DFT results

Task: estimate the PBEsol result for MgCd2SeTe2 (P3m1) (-0.8% uniaxial strain along [1-100]).
Answer: energy relative to the unstrained cell 0.298 meV/atom and uniaxial stress, positive in tension -0.333 GPa

Q: What does PBEsol give for tetragonal Ti4CN2 (I4/mmm)?
A: The density of states within about 0.2 eV of the Fermi level is 0.592 states/eV per atom.

Q: What does LDA give for tetragonal NaBiTi2O6 (BNT) (P4mm) ((001)-plane biaxial strain: +1%) (remark: doubtful)?
A: The hole mass (harmonic mean over directions) is 1.556 m_e.

Q: What does HSE06@PBE give for trigonal LiBS2 (lithium metathioborate) (P3m1) (+2% axial strain along [0001] at fixed cross-section)?
A: The calculated smallest direct gap is 2.395 eV.